Calculated properties

According to r2SCAN, rhombohedral La6CoIrPt2 (space group R3, #146) has an interband imaginary permittivity ε″ at 0.5 eV of 75, an interband imaginary permittivity ε″ at 0.75 eV of 46, an interband imaginary permittivity ε″ at 1 eV of 35, an interband imaginary permittivity ε″ at 1.25 eV of 26, an interband imaginary permittivity ε″ at 1.5 eV of 21 and an interband imaginary permittivity ε″ at 2 eV of 18.

According to r²SCAN+rVV10, monoclinic Rb3BiSc2Se6 (space group C2/m, #12) has a nearest-neighbour Sc–Se distance of 2.75 Å, a nearest-neighbour Bi–Se distance of 2.92 Å and a nearest-neighbour Rb–Se distance of 3.30 Å.

At the r2SCAN level, rhombohedral PdSi64 (space group R-3m, #166) shows a conduction-band effective mass parallel to the ab plane of 0.34 m0 and an effective mass of electrons along the crystallographic c axis of 0.30 m0.

At the r²SCAN+U level, triclinic CoRhF6 (space group P-1, #2) shows a nearest-neighbour Rh–F distance of 1.91 Å and a nearest-neighbour Co–F distance of 1.97 Å.

According to r2SCAN, triclinic CaUO2(SeO3)2 (space group P-1, #2) has a bulk modulus B of 38 GPa.

At the r²SCAN+rVV10 level, triclinic BGGSe (space group P1, #1) shows a bulk modulus B of 34 GPa.

According to r2SCAN, Mg5ZnIn (space group P4/mmm) has a width of the hyperbolic region of 0.00 eV and an average imaginary part of the interband relative permittivity (800–2500 nm) of 40.

According to r²SCAN shifted to the HSE06 gap, tetragonal CsRbGa3 (space group I4/mmm, #139) has an ordinary-ray index of refraction at a wavelength of 589 nm of 5.26 and a n (E ∥ c, λ = 589 nm) of 4.27.

According to r2SCAN, monoclinic La3Ag2Ga4 (space group C2/m, #12) has a formation energy per atom of -0.61 eV atom⁻¹.

At the r2SCAN level, hexagonal CaSc3 (space group P-6m2, #187) shows a mean Bader effective charge QB of Ca of 0.92 e.

According to r2SCAN, monoclinic Hf3CuSi3 (space group C2/m, #12) has a L* of 76, a color coordinate a* of 1, a yellowness (b*) of 5 and a CIELAB chroma C* of 5.

According to r²SCAN+rVV10, KCdAcBr6 (space group P-31c) has an energy above the convex hull of 93 meV per atom, a cohesive energy (E_coh) of 3.44 eV atom⁻¹, a density of 4.30 g/cm3 and a heat of formation with spin-orbit effects included of -1.769 eV atom⁻¹.

According to r2SCAN, tetragonal Zr5RuSb2 (space group I4/mcm, #140) has a reflectivity at 450 nm of 45 %, a reflectivity at 550 nm of 47 %, a reflectivity at 633 nm of 45 % and a reflectivity at 650 nm of 46 %.

According to r2SCAN, Hf2ZnN (space group Cmcm) has an ωp of 3.48 eV, a Fermi velocity vF (rms) of 4.13 ×10⁵ m/s, an electrical resistivity times electron MFP of 18.1 ×10⁻¹⁶ Ω m², a minimum plasma frequency of 2.76 eV, a largest principal plasma frequency of 4.59 eV and a product of resistivity and electron mean free path along the most favourable axis of 10.1 ×10⁻¹⁶ Ω m².

According to r2SCAN, orthorhombic Sr(HF2)2 (space group Fddd, #70) has a mean Bader effective charge QB of Sr of 1.75 e, a mean Bader effective charge QB of H of 0.74 e and a mean Bader effective charge QB of F of -0.81 e.

At the r²SCAN+rVV10 level, triclinic C17H15BrO3S (space group P-1, #2) shows an energy offset between the first and second valence bands of 0.11 eV.